{"compound": "Cl/Si(100)-(2×1) with Cl-Si-Si-Cl dimers", "system": "etch step (*Si)2(*SiCl)Si• + COF2(g) → (*Si)2(*SiCl)SiF + COF(g) (the dangling bond taking F from COF2), 1.18 nm² slab model", "method": "transition-state theory on HSE06-D3(BJ)//r2SCAN+rVV10 with a ωB97M-V cluster correction", "remark": "r2SCAN+rVV10 missed its lab check on barriers; semilocal DFT tends to lower or remove radicals' barriers", "log base 10 of the number of barrier crossings per second per open site from the gas at 25 °C and 1 Torr": -19.1, "log base 10 of the number of barrier crossings per second per open site from the gas at 250 °C and 1 Torr": -9.5, "log base 10 of the number of barrier crossings per second per open site from the gas at 600 °C and 1 Torr": -4.2}